Computed values

Task: estimate the LAK on r²SCAN geometries result for an In atom (bonded to 5 O; to 6 O without the defect; 2.45 Å from the defect) at an O vacancy (charge +2; the missing O was bonded to 4 In; nearest metals In at 2.2 Å, In at 2.4 Å, In at 2.5 Å, In at 2.8 Å and Zn at 3.3 Å) in amorphous multicomponent oxide with In, Ga and Zn cations in a mole ratio of 3:1:1 (remark: such values missed their lab check, which had only other elements; a learned potential made the glass; includes a lasting rearrangement of the glass).
Answer: quadrupole coupling C_Q of ¹¹⁵In -224 MHz

Task: estimate the r²SCAN result for the O–Bi complex (O_i–Bi_Ge) in alpha-Ge (μ_tot(q = 0) = 1 μB, μ_tot(q = -1) = 0 μB) (remark: one charge is never the lowest (negative U); the pair isn't bound at some charges; such energies were too low in their lab check).
Answer: vertical photoionization energy (electron release from charge -1) 0.44 eV